Computed values

Ti₆C₂NO₃ [C2/m, monoclinic], point defect V_Ti⁰ (site 2 of 2), pure-element reservoirs, 36-atom supercell
functional: r²SCAN
defect formation energy: 2.41 eV